Computed values

Sc₄Ge₂O(100) surface [#139], 4.1 Å film / HSE / work function: 3.03 eV
ScHfCu, (100) thin film, about 8 Å thick, with Ni for the outermost Cu / r²SCAN / work function: 3.58 eV
Mn2N [P-31m] / HSE12s / largest spin moment on one atom: 3.262 μB; vs expt.: Mn2N (orthorhombic, Pbcn): ordered moment 1.6 μB (for Mn, 120 K)
In₂Ga₃PAs₄(100) surface [#44], 8.2 Å film / HSEsol / computed smallest direct gap: 1.608 eV
CdHg₄SeTe₄(010) surface [#44], 9.1 Å film / HSE / computed band gap: 1.33 eV
GaAl₇P₈ [#156], neutral antisite Al on the P sublattice (site 3 of 8), 48-atom cell / r²SCAN / net spin moment of the cell: 2 μB / largest spin moment on one atom: 0.324 μB
Sr2PtH6 [Cmce], (110) surface, 10.3 Å film / vdW-DF2 (remark: doubtful: it includes the strain energy of another functional's geometry) / surface energy: 0.62 J/m²
Ta₃Nb₃Co₄Cu₂ [#139] / AM05 (remark: doubtful: it includes the strain energy of another functional's geometry) / formation energy: -0.03 eV per atom
LuBi₂O₄I [#123], substitutional Cd impurity at the Lu site, 1 in 4 / HSE / computed widest gap near the Fermi level: 2.346 eV / computed gap between filled and empty levels: 0.000 eV
Cd₄ZnS₅(100) surface [#44], 8.1 Å film / HSEsol / computed band gap: 2.70 eV
AuCoO₂(11-20) surface [#166], 7.2 Å film / r2SCAN+rVV10 / magnetic moment: 0.40 μB per atom
RbKZnGe [#38], substitutional Pb impurity at the K site, 1 in 8 / HSE / largest spin moment on one atom: 0.099 μB